Simulation summary

| Formula | Case | Method | Remark | NQCC C_Q for Ga-71 [MHz] |
|---|---|---|---|---|
| a-InGaZnO<sub>4</sub> (low density, 5.53 g/cc) | Ga atom (bonded to 4 O; 3.13 Å from the defect) at an O vacancy holding two H (charge 0; as two H on metals; the missing O was bonded to 3 In and 1 Ga; nearest metals Ga at 1.9 Å, In at 2.3 Å, In at 2.4 Å, In at 2.8 Å and In at 3.6 Å) | LAK on r2SCAN geometries | such values missed their lab check; a learned potential made the glass; includes a lasting rearrangement of the glass | -14.1 |